Calculated properties

r2SCAN meta-GGA gives tetragonal BaSrZrSnO₆ (I4̄) (remark: doubtful: the cell and its end members may not have kept one structure) an excess enthalpy over a mechanical mixture of I4/m Sr₂ZrSnO₆ and I4/m Ba₂ZrSnO₆ of 10.18 meV atom⁻¹.